Simulation summary

According to PET-MAD-S 1.6 (machine-learned potential), HfSi3C2Ge2 (space group P3m1) has a lowest q = 0 optical phonon frequency ν_opt (minus sign if imaginary) of 53.27 cm^-1.